With PBEsol, we obtain for CaRh2As2 in P3_221, no. 154 a calculated density of 6.83 g/cm^3 and a density of states at the Fermi energy of 0.046 per eV per atom.
With r²SCAN, we obtain for LaNi3 in R-3m, no. 166 a calculated density of 8.70 g/cm^3, an energy relative to competing phases of 7 meV/atom, a cohesive energy of 4.73 eV per atom and a density of states at the Fermi energy of 0.97 per eV per atom.